DFT results

silicon carbide (SiC) (P3m1), shear strain of +0.75% between the [11$\bar{2}$0] and [0001] directions by r2SCAN -> hole eff. mass (directional harmonic avg.) 0.618 mₑ, optical transition energy (median) 8.004 eV, strain energy 0.317 meV/atom, stress in shear 1.308 GPa; vs experimental value: unstrained SiC (6H, P63mc): hole mass = 1 m_e (single overall value)
ZrIn6 (Fm-3m) by r2SCAN -> computed electronic band gap 0.00 eV
Eu$_{2}$YAl$_{6}$Ge$_{6}$ (P$\bar{3}$1m) by r2SCAN -> magnetic moment per atom 0.93 μ_B/atom
UCdO$_{4}$ (Cmmm) by r2SCAN -> longest U–neighbour distance in the first coordination sphere 2.173 angstrom
BaCaMg4Bi4 (Cmme), on the lattice of BaCaMg4Sb4 by HSE06 -> computed E$_{g}$^dir 0.422 eV
AlGaSSe$_{2}$ (P1) by r2SCAN -> mean atomic volume 27.4 Å³ per atom
Ti5Fe (Cmmm) by HSE12s -> density of electronic states g(E) within roughly 0.2 eV on either side of the Fermi level 0.695 states/eV per atom
Cd$_{2}$Sn$_{2}$S$_{3}$Se (R$\bar{3}$m) by HSE06 (remark: doubtful: it includes the strain energy of another functional's geometry) -> ΔE$_{f}$ -0.46 eV/atom
Sn$_{2}$Pb$_{2}$SeTe$_{3}$ (Cmmm), pressure: 3 GPa by HSE06 -> computed electronic band gap 0.00 eV
KFeO6I (P312), at 5 GPa by rMGGAC -> computed electronic band gap 0.94 eV
La$_{3}$Pd$_{4}$Cd$_{4}$ (Immm) by r2SCAN+D3(BJ)-ATM+SOC (remark: doubtful: it includes the strain energy of another functional's geometry) -> ΔE$_{f}$ -0.66 eV/atom
tetragonal copper nitroprusside (FeCuC$_{5}$N$_{6}$O), (110) plane strained biaxially by -0.8% by WC -> largest local spin magnetic moment μ$_{spin}$ 0.618 μB
ScIrCo2 (P4/mmm) by PBEsol -> Debye temperature derived from elastic moduli 405.1 K
Ti$_{4}$MnSe$_{8}$ (R$\bar{3}$m) by HSE06 -> computed electronic band gap 0.00 eV
TiPtO$_{4}$ (Imm2) by HSE06+D3(BJ) (remark: doubtful) -> computed E$_{g}$^dir 1.595 eV
Y$_{6}$WO$_{12}$ (R$\bar{3}$) by r2SCAN -> hole eff. mass (directional harmonic avg.) 2.189 mₑ
LuAu$_{2}$Sn (Fm$\bar{3}$m) by MACE-MPA-0 (machine-learned potential) -> Poisson's ratio from the Hill-averaged bulk and shear moduli 0.424
CsCl-type rhodium aluminide, (001) plane strained biaxially by -0.75% by MACE-MPA-0 (machine-learned potential) -> mean atomic volume 13.4 Å³ per atom
Pb$_{6}$Mg$_{4}$Se$_{4}$TeS$_{5}$ (Pm) by PET-MAD-S 1.6 (machine-learned potential) -> ΔE$_{f}$ -0.95 eV/atom
ScAgCd$_{2}$ (Fm$\bar{3}$m) by SevenNet-l3i5 (machine-learned potential) (remark: without LO-TO splitting) -> ω$_{max}$(Γ) 159 1/cm
CsKTeSe (P3m1), +2.4% uniaxial strain along [11-20] by PET-MAD-S 1.6+D3(BJ) (machine-learned potential) -> mean atomic volume 43.6 Å³ per atom
C40 CrSi2 (P6222), -0.5% uniaxial strain along [0001] by r2SCAN -> strain energy 0.379 meV/atom, stress along the uniaxial loading direction (positive for tension) -2.088 GPa
RhSn$_{2}$ (I4/mcm), (001)-plane biaxial strain: +2%, cell clamped out of plane by PBEsol (remark: doubtful) -> strain energy 12.93 meV/atom
BrI (Cmcm), starting from the Cmcm structure by HSE06+D3(BJ) -> computed electronic band gap 1.74 eV
Mn$_{2}$Ga$_{2}$Si (P$\bar{3}$m1), NSP calculation by mBEEF -> density of electronic states g(E) within roughly 0.4 eV on either side of the Fermi level 1.244 states/eV per atom
Ta$_{2}$MoMn (Fm$\bar{3}$m) by PBEsol -> bulk modulus 248 GPa
Si2H4O2SSe (Pc) by rVV10 -> ΔE$_{f}$ -0.48 eV/atom
C$_{4}$Cl$_{3}$CoO$_{4}$Ge (R3), at the lattice parameters of C$_{4}$Cl$_{3}$CoO$_{4}$Sn by HSE06+D3 -> mean nearest-neighbour (NN) spacing 1.502 angstrom, average distance from the Ge site to its 4 nearest neighbors 2.201 angstrom
RhCu$_{7}$ (P$\bar{6}$m2), pressure: 5 GPa by r2SCAN -> computed electronic band gap 0.00 eV
Au2In2Sb (P-3m1), -2% biaxial strain in the (0001) plane by vdW-DF3-opt1 (remark: doubtful) -> density of electronic states g(E) within roughly 0.2 eV on either side of the Fermi level 0.370 states/eV per atom
Al$_{3}$PAsSb (P3m1) by B3LYP -> computed electronic band gap 1.82 eV
Cs2PdHgBr6 (I4/mmm) by HSE06 -> computed electronic band gap 2.52 eV